## Ge$_{4}$S$_{2}$SeTe in C2/m
MACE-MPA-0 (machine-learned potential) results
volume: 22.4 Å³ per atom

## PbCdSnTe$_{4}$ in R3m
SevenNet-l3i5 (machine-learned potential) results
volume: 32.4 Å³ per atom

## SnSi$_{3}$C$_{4}$ in P$\bar{4}$3m
r²SCAN results
volume: 11.6 Å³ per atom

## HgGeSeTe in P4/mmm
DFT-LDA results
volume: 24.1 Å³ per atom